CuAl2-type NiTa₂ (100), 12.3-Å-thick slab
functional: DFT-PBEsol
N(E) within ~0.2 eV of EF: 1.069 states/eV per atom

HfPtCd [P21/m]
functional: PET-OMat-S (machine-learned potential)
mean atomic volume: 19.0 Å^3/atom

orthorhombic Ni₂P₃V₄ [Amm2]
functional: DFT-r2SCAN
min. optical phonon freq. at Γ (imag. as negative): 141.2 cm-1

orthorhombic Al₆Fe [Cmcm], point defect Ga_{Fe}, 1-in-4 replacement
functional: MACE-MPA-0 (machine-learned potential)
energy of substitution: 2.46 eV

CsTlTeSe2 [C2/m], (001) surface, 9.0 Å film
functional: DFT-PBEsol
γ_surf: 0.13 J/m2

orthorhombic MoNbZr [Imma], point defect Nb_{Zr}×, 36-atom host supercell, chemical potentials taken from the elemental phases
functional: PET-OMat-S (machine-learned potential)
E_f: 0.42 eV

Au₃Lu, (100) slab, ~7 Å thick, outermost Au replaced by Cu
functional: DFT-HSE06
calculated band-gap energy: 0.00 eV

rhombohedral BrCuO₂Sr₂ (112̄0) [R3̄m], 8.0-Å-thick slab
functional: DFT-HSE06
ionization energy: 4.39 eV

rhombohedral AsSc₂Se [R3̄m]
functional: MACE-MPA-0 (machine-learned potential)
mean atomic volume: 20.7 Å^3/atom

monoclinic Ge₅Si [P2₁/m]
functional: PET-MAD-S 1.6 (machine-learned potential)
mean atomic volume: 22.4 Å^3/atom

AsI₆Li₂Tl, (112̄0) slab, slab thickness of about 11 Å, indexed in the ordered cell, I atoms nearest the surface replaced with Cl
functional: DFT-HSE06
remark: doubtful: a label or description may not fit the structure that was computed
calculated smallest valence-to-conduction band gap at the same k-point: 2.458 eV

monoclinic F₃N₂OSr₆ (010) [C2/m], 11.1-Å-thick slab
functional: DFT-HSE06
workfunction: 2.77 eV

tetragonal Cu₃Sn₄Sr₂Zn [P4̄m2], point defect Zn_{Sn}× (site 3 of 3), 30-atom host supercell, chemical potentials taken from the elemental phases
functional: DFT-r2SCAN
remark: doubtful
E_f: 0.72 eV

tetragonal MoW₂ (101) [I4/mmm], 11.9-Å-thick slab
functional: r2SCAN+SOC
N(E) within ~0.2 eV of EF: 0.684 states/eV per atom

rhombohedral InSbTe₂ [R3m], point defect Se_{Te} (site 1 of 2), 1-in-14 replacement
functional: DFT-PBEsol
energy of substitution: -0.22 eV

Ga4SeS3 [P-6m2], Si substituting for Ga (site 3 of 4), 1 in 32
functional: optB88-vdW
remark: doubtful: it includes the strain energy of another functional's geometry
energy of substitution: 1.63 eV

tetragonal Pd₂PuSi₂ (100) [I4/mmm], 6.1-Å-thick slab
functional: DFT-PBEsol
remark: not the ground state
γ_surf: 1.74 J/m2

monoclinic InPd₂Sb (010) [P2₁/c], 9.4-Å-thick slab
functional: DFT-PBEsol
remark: doubtful: this method may have relaxed the cell to another structure than the given one
N(E) within ~0.2 eV of EF: 0.464 states/eV per atom

Al2GeTe [I-42d], (110) surface, 6.3 Å film
functional: PET-OMat-S (machine-learned potential)
γ_surf: 0.55 J/m2

monoclinic Hf₂Se₃Te₃V [Cm], two-dimensional crystal, thickness 1 layer
functional: r2SCAN+D3(BJ)
N(E) within ~0.2 eV of EF: 0.284 states/eV per atom
degree of spin polarisation around EF: 54.40 %
maximum site-projected spin moment: 1.704 Bohr magnetons

dreyerite (BVO), point defect Ag_{Bi}, 1-in-8 replacement
functional: r2SCAN-L
remark: doubtful: it includes the strain energy of another functional's geometry
energy of substitution: 5.50 eV

cubic AlGaLaY [F4̄3m], point defect Ge_{Al}, 1-in-16 replacement
functional: DFT-r2SCAN
length of lattice vector a: 7.384 Å
average bond length at the dopant site (8 nearest neighbors): 3.150 Å
ΔV/V (per-atom volumes): -0.122 %

CdI2-type zirconium ditelluride, point defect Y_{Zr}, 1-in-9 replacement
functional: OFR2
N(E) within ~0.4 eV of EF: 0.243 states/eV per atom

hexagonal Cr₂Mo (101̄0) [P6₃/mmc], 4.1-Å-thick slab
functional: DFT-HSE06
remark: doubtful: it includes the strain energy of another functional's geometry
γ_surf: 3.25 J/m2

tetragonal F₄La₂S₂Sr (100) [I4/mmm], 6.0-Å-thick slab
functional: DFT-PBEsol
EA: 2.80 eV

CdHg2S3 [I-4m2]
functional: HISS+SOC
calculated smallest valence-to-conduction band gap at the same k-point: 1.315 eV

tetragonal AgAs₃La₂Rh₄ [P4̄m2], point defect V_{Rh}× (site 1 of 3), 30-atom simulation cell
functional: DFT-HSE06
N(E) within ~0.4 eV of EF: 0.357 states/eV per atom

Mg2C3 [C2/m], (100) surface, 18.6 Å film
functional: PET-MAD-S 1.6 (machine-learned potential)
γ_surf: 1.72 J/m2

BaGe7As10P2 [P-1]
functional: SevenNet-l3i5 (machine-learned potential)
bulk elastic modulus: 27 GPa

Ti3Fe2Ga [P4/mmm]
functional: optB88-vdW
remark: doubtful: it includes the strain energy of another functional's geometry
E_form: -0.40 eV per atom

Nb5Mo4 [I4/mmm]
functional: DFT-HSE06
calculated band-gap energy: 0.00 eV

IrPdSi2 [P21/m], (010) surface, 3.5 Å film
functional: DFT (LDA)
N(E) within ~0.2 eV of EF: 0.537 states/eV per atom